crystal, case, theory, remark, r_min(Sn-Sn) within the cluster [Å], minimum distance to surface N atoms [Å], net Bader charge of the cluster [e], total Hirshfeld spin moment of the cluster [Bohr magnetons], "cluster–support adhesion energy, E_adh (gas-phase cluster fixed in the adsorbed geometry as reference, positive for binding) [eV]"
3-atom tin cluster on the bare (0001) face of β-Si3N4, lowest flat-lying form, r²SCAN+rVV10, "the surface is metastable, as it has a lower form", 3.41, 2.13, 1.97, 0.0, 9.09